{"formula": "ordered ZnS0.5Se0.5", "sg": "Pm, no. 6", "case": "neutral V(S) center (site 2 of 3), 24-site supercell, all Δμ = 0 relative to the elemental phases", "xc": "DFT (r2SCAN)", "defect formation energy [eV]": 4.15}
{"formula": "Ta3Nb2TiC6", "sg": "P-1, no. 2", "case": "neutral V(C) center (next to 2 Nb, 3 Ta and 1 Ti), 24-site supercell, all Δμ = 0 relative to the elemental phases", "xc": "DFT (LDA)", "remark": "doubtful: it includes the strain energy of another functional's geometry", "defect formation energy [eV]": 0.74}
{"formula": "LaSi2TaO8", "sg": "I-4", "case": "neutral Ta-on-Si antisite (site 2 of 2), 24-atom cell, from the pure elements", "xc": "DFT (r2SCAN)", "defect formation energy [eV]": 1.63}
{"formula": "WIr3", "sg": "Pm-3m, no. 221", "case": "neutral Ir(W) center, 32-atom host supercell, W-rich regime", "xc": "DFT (r2SCAN)", "defect formation energy [eV]": 1.41}
{"formula": "oxide argyrodite Li6PO5Br", "case": "neutral Li(i) center, 52-site supercell, all Δμ = 0 relative to the elemental phases", "xc": "SevenNet-l3i5 (machine-learned potential)", "defect formation energy [eV]": 0.81}
{"formula": "ordered VPtS0.5Se3.5", "sg": "Pm, no. 6", "case": "neutral Vac(Se) center (site 6 of 7), 24-site supercell, all Δμ = 0 relative to the elemental phases", "xc": "r²SCAN+D3(BJ)", "defect formation energy [eV]": 1.33}
{"formula": "Ba3Cu3Si2", "sg": "R-3m", "case": "neutral H interstitial, 32-atom cell, from the pure elements", "xc": "hybrid DFT (HSE06)", "remark": "doubtful: it includes the strain energy of another functional's geometry", "defect formation energy [eV]": 0.08}
{"formula": "SrBi2O6", "sg": "P-31m, no. 162", "case": "neutral V(Bi) center, 27-site supercell, all Δμ = 0 relative to the elemental phases", "xc": "DFT (r2SCAN)", "defect formation energy [eV]": 8.81}
{"formula": "MoIrCo2", "sg": "P4/mmm, no. 123", "case": "neutral Co(Mo) center, 32-site supercell, all Δμ = 0 relative to the elemental phases", "xc": "r²SCAN+rVV10", "remark": "doubtful: it includes the strain energy of another functional's geometry", "defect formation energy [eV]": 0.27}
{"formula": "Y5Zn2Bi", "sg": "I4/mcm, no. 140", "case": "neutral Zn(Y) center (14-fold site), 32-site supercell, all Δμ = 0 relative to the elemental phases", "xc": "PET-OMat-S (machine-learned potential)", "defect formation energy [eV]": 0.46}
{"formula": "Y4ZnGa3", "sg": "Pmm2, no. 25", "case": "neutral Zn(Y) center (next to 6 Ga and 1 Zn), 32-site supercell, all Δμ = 0 relative to the elemental phases", "xc": "PET-OMAD-S (machine-learned potential)", "defect formation energy [eV]": 1.73}
{"formula": "AgAlSnSe4", "sg": "Imma, no. 74", "case": "neutral V(Sn) center, 28-site supercell, all Δμ = 0 relative to the elemental phases", "xc": "DFT (r2SCAN)", "remark": "doubtful", "defect formation energy [eV]": 4.03}
{"formula": "ordered Cd0.25Zn0.75Se", "sg": "Pmm2, no. 25", "case": "neutral V(Zn) center (site 1 of 2), 32-site supercell, all Δμ = 0 relative to the elemental phases", "xc": "SevenNet-0 (machine-learned potential)", "defect formation energy [eV]": 2.40}
{"formula": "ordered CaHf0.5Zr0.5Sb2", "sg": "P2/m, no. 10", "case": "neutral Hf(Zr) center, 32-site supercell, all Δμ = 0 relative to the elemental phases", "xc": "DFT (PBEsol)", "defect formation energy [eV]": 0.31}
{"formula": "PdAuBi6", "sg": "R-3, no. 148", "case": "neutral V(Au) center, 32-site supercell, all Δμ = 0 relative to the elemental phases", "xc": "r²SCAN+SOC", "remark": "doubtful: it includes the strain energy of another functional's geometry", "defect formation energy [eV]": 0.42}
{"formula": "TaW2Mo", "sg": "F-43m", "case": "neutral Ta vacancy, 32-atom cell, from the pure elements", "xc": "TM", "remark": "doubtful: it includes the strain energy of another functional's geometry", "defect formation energy [eV]": 4.92}
{"formula": "Hf3Ta2Ga3", "sg": "P-31m", "case": "neutral Ta-on-Ga antisite, 48-atom cell, from the pure elements", "xc": "hybrid DFT (HSE06)", "remark": "doubtful: it includes the strain energy of another functional's geometry", "defect formation energy [eV]": 2.27}
{"formula": "PdTeSe", "sg": "P2_1/m, no. 11", "case": "neutral V(Se) center, 48-site supercell, all Δμ = 0 relative to the elemental phases", "xc": "DFT (r2SCAN)", "defect formation energy [eV]": 0.87}
{"formula": "Cs2Pd2CoS4", "sg": "Fmmm", "case": "neutral Cs vacancy, 36-atom cell, from the pure elements", "xc": "r²SCAN+rVV10", "remark": "doubtful: it includes the strain energy of another functional's geometry", "defect formation energy [eV]": 2.80}
{"formula": "ordered Ba0.25Sr0.5Ca0.25Se", "sg": "P2/m, no. 10", "case": "neutral Ca(Ba) center, 32-site supercell, all Δμ = 0 relative to the elemental phases", "xc": "DFT (PBEsol)", "defect formation energy [eV]": 0.00}
{"formula": "VMoIr6", "sg": "P-6m2, no. 187", "case": "neutral antisite vanadium on the Ir sublattice (site 2 of 2), 24-site supercell, all Δμ = 0 relative to the elemental phases", "xc": "hybrid DFT (HSE06)", "remark": "doubtful: it includes the strain energy of another functional's geometry", "defect formation energy [eV]": -0.02}
{"formula": "Mo12Ir2PtAl", "sg": "Pmm2, no. 25", "case": "neutral V(Mo) center (next to 2 Ir, 10 Mo and 2 Pt), 32-site supercell, all Δμ = 0 relative to the elemental phases", "xc": "DFT (r2SCAN)", "defect formation energy [eV]": 2.18}
{"formula": "CsAu3S2", "sg": "P-3m1, no. 164", "case": "neutral Au(S) center, 36-site supercell, all Δμ = 0 relative to the elemental phases", "xc": "hybrid DFT (HSE06)", "remark": "doubtful: it includes the strain energy of another functional's geometry", "defect formation energy [eV]": 2.79}
{"formula": "NbIrCo2", "sg": "P4/mmm, no. 123", "case": "neutral V(Co) center, 32-site supercell, all Δμ = 0 relative to the elemental phases", "xc": "hybrid DFT (HSE06)", "remark": "doubtful: it includes the strain energy of another functional's geometry", "defect formation energy [eV]": 1.85}